Q: What does RPBE on r2SCAN geometries give for Ru-for-Pd substitution in amorphous Pd$_{80}$Si$_{20}$ (average over sites) (remark: not checked against measurements; a learned potential made the glass; the electronic state varies in some hops; other atoms move most in some hops; some hops don't start from their lowest state; only 2 sites gave a value; sites were chosen for an easy hop of the host's atom)?
A: The barrier to hop into a neighbouring Pd vacancy is 0.28 eV.

Q: What does RPBE on r2SCAN geometries give for Ir-for-Pd substitution in amorphous Pd$_{80}$Si$_{20}$ (average over sites) (remark: not checked against measurements; a learned potential made the glass; other atoms move most in some hops; some hops don't start from their lowest state; sites were chosen for an easy hop of the host's atom)?
A: The barrier to hop into a neighbouring Pd vacancy is 0.31 eV.

Task: estimate the PBEsol on r2SCAN geometries result for Tl on Pd's site in amorphous Pd78Cu6Si16 (mean over sites) (remark: not checked against measurements; a learned potential made the glass; only 2 sites gave a value; sites were chosen for an easy hop of the host's atom).
Answer: barrier to hop into a neighbouring Pd vacancy 0.33 eV